Calculated properties

InSc3La4O12 (space group P-1, triclinic) was studied in HSE06 (remark: doubtful: it includes the strain energy of another functional's geometry), where its alloy formation enthalpy from the Pnma parent compounds LaInO3 and LaScO3 equals 0.469 meV atom⁻¹. Within PBE, In3ScLa4O12 (space group P-1, triclinic) (remark: doubtful: it includes the strain energy of another functional's geometry) is found to have an alloy formation enthalpy from the Pnma parent compounds LaInO3 and LaScO3 of 0.811 meV atom⁻¹.